DFT results

When Sn₂CuAs₃ (space group #9) is calculated with HSE06, the theoretical band gap is 0.00 eV.
We ran r2SCAN on La6Zn5 (space group Immm) and found that its reflectance (450 nm) is 61 %, its reflectance (550 nm) is 61 %, its reflectance (633 nm) is 61 % and its reflectance (650 nm) is 61 %.
We ran r2SCAN on Li2CaSn (space group Fm-3m) and found that its mean Bader charge (Li) is 0.84 e, its mean Bader charge (Ca) is 1.26 e and its mean Bader charge (Sn) is -2.94 e.
We ran r2SCAN on Mg2ZnSeS2 (space group Cmc21) and found that its gap slope with pressure is 83.4 meV/GPa, its theoretical gap slope with log volume is -5.12 eV, its theoretical least direct gap slope with log volume is -5.12 eV and its hydrostatic bulk modulus is 61.4 GPa.
We ran r2SCAN on La2Pd3Ga5 (space group Ibam) and found that its absorption of a small sphere in water (400 to 700 nm) is 20 μm²/μm³ and its absorption of a small sphere in water (700 to 1350 nm) is 5.6 μm²/μm³.
When Sr₃O₆P (space group #36) is calculated with r2SCAN, the energy above hull is 101 meV/atom, the cohesive energy is 5.45 eV/atom and the density is 4.03 g/cm³.
We ran r2SCAN on Al₃Zr₅P (space group #193) and found that its plasma frequency is 2.59 eV, its rms Fermi velocity is 2.75 ×10⁵ m/s, its resistivity times mean free path is 22.0 ×10⁻¹⁶ Ω m², its lowest plasma frequency is 2.03 eV, its highest plasma frequency is 3.45 eV and its resistivity times mean free path along best axis is 12.8 ×10⁻¹⁶ Ω m².
We ran r2SCAN+U on Cu₂La₂O₅ (space group #12) and found that its theoretical band gap is 1.48 eV.
We ran r2SCAN on Al₃Co₂Sr (space group #63) and found that its volume is 17.5 Å³ per atom.
When InZnPS (space group #160) is calculated with r2SCAN, the electron mass (in the ab plane) is 0.17 m_e and the electron mass (along c) is 0.16 m_e.
We ran r2SCAN+rVV10 on C₉H₁₇CoN₆ (space group #2) and found that its field gradient Vzz (Co) is -6.90 ×10²¹ V/m², its field gradient's asymmetry (Co) is 0.99, its quadrupole coupling size (Co) is 70.1 MHz and its highest NQR line (Co) is 13.4 MHz.
We ran r2SCAN on ordered TiGe₀.₅Si₀.₅ (space group #11) and found that its elastic constant (C46) is 5.8 GPa.